{"compound": "o-HfO2", "space_group": "Pca2_1, orthorhombic", "system": "pair made of a substitutional La impurity at the Hf site and a substitutional N impurity at the O site, in its lowest form at each charge", "method": "DD-r2SCAN", "remark": "not checked against measurements", "relaxation volume (charge 0) [Å³]": 14.3, "slope of the formation energy with tensile biaxial strain in the (001) plane (charge 0) [meV/%]": -204, "slope of the formation energy with tensile strain under uniaxial stress along [100] (charge 0) [meV/%]": -102}